First-principles data

1. NbPd4Ge (space group C2/c): r²SCAN field gradient Vzz (Nb) -1.49 ×10²¹ V/m², field gradient's asymmetry (Nb) 0.27, quadrupole coupling size (Nb) 11.5 MHz, highest NQR line (Nb) 1.91 MHz, field gradient Vzz (Ge) -4.63 ×10²¹ V/m², field gradient's asymmetry (Ge) 0.26